formula  space group  system  functional  result
monoclinic TiSnS2Se2  Cm  ε_[010] = -0.8%, uniaxial  r2SCAN+D3(BJ)  lattice constant a 13.63 angstrom; b-axis lattice constant 3.557 angstrom; cell length c 6.429 angstrom; theoretical density 4.691 g/cm³; nearest-neighbor distance averaged over all atoms 2.508 angstrom; minimum distance from Sn to its nearest neighbors 2.562 angstrom
tetragonal Rh2CoBi  I4/mmm  parallel spins  PBEsol  DOS within ~0.4 eV of EF 0.857 states/eV per atom; spin polarisation in the vicinity of the Fermi level -38.59 %; largest single-site spin moment (m_max) 1.670 μ_B
monoclinic C2H6Se6  P21/c  -  rVV10  V/N 18.4 A^3/atom
monoclinic Ta2V4FeIr  Pm  ε_[010] = +1%, uniaxial  r2SCAN+rVV10  DOS within ~0.2 eV of EF 0.632 states/eV per atom
Ti2GaN MAX phase  -  -  LDA  DOS within ~0.2 eV of EF 0.419 states/eV per atom
monoclinic Ba2Mn2Rh2As3P  C2  external pressure of 3 GPa  PBEsol  V/N 19.2 A^3/atom
ZrV2C  Cmcm  -  PBEsol  formation energy -0.36 eV atom⁻¹
Co3Ga2Al  I4/mmm  I4/mmm order with 56% unlike pairs  MS-B86bl  DOS within ~0.4 eV of EF 0.555 states/eV per atom
rhombohedral Rb3SbF6  R3  (0001)-plane biaxial strain: +1%  PBEsol  calculated electronic band gap 4.35 eV
CaYSe2  P63/mmc  -  LDA  DOS within ~0.2 eV of EF 0.382 states/eV per atom
TaMoSSe3  P-3m1  at 8 GPa  HSE06+D3(BJ)  DOS within ~0.4 eV of EF 0.287 states/eV per atom; polycrystalline shear modulus in the Voigt-Reuss-Hill approximation 61.38 GPa; Hill-averaged Young's modulus 155.4 GPa; C11 242.1 GPa; C12 78.66 GPa; C13 42.66 GPa
monoclinic Ti4Ir2Si3Ge  Cm  -  PET-OMat-S (machine-learned potential)  V/N 15.0 A^3/atom
VAu3  Pm-3m  -  TPSS  V/N 17.0 A^3/atom
orthorhombic LaCoIr4  Cmmm  external pressure of 10 GPa  PBEsol  lattice constant a 5.331 angstrom; b-axis lattice constant 8.676 angstrom; cell length c 4.152 angstrom; theoretical density 16.72 g/cm³; nearest-neighbor distance averaged over all atoms 2.561 angstrom; mean bond length between the La site and its 18 nearest neighbours 3.208 angstrom
V3Ru2  P4/mmm  +2% biaxial strain in the (110) plane, other dimensions held  r2SCAN  nearest-neighbor distance averaged over all atoms 2.578 angstrom; minimum distance from V to its nearest neighbors 2.566 angstrom; longest center-to-vertex distance in the V coordination polyhedron 3.084 angstrom
Y3NiZn2Al3  P-62m  +2% uniaxial strain along [0001]  vdW-DF3-opt1  DOS within ~0.2 eV of EF 0.732 states/eV per atom; uniaxial stress (tension positive) 0.474 GPa